{"formula": "TiFeIr2", "sg": "No. 123", "xc": "DFT-r2SCAN", "imaginary part of the dielectric constant due to interband transitions at 3 eV": 35, "imaginary part of the dielectric constant due to interband transitions at 5 eV": 9.7}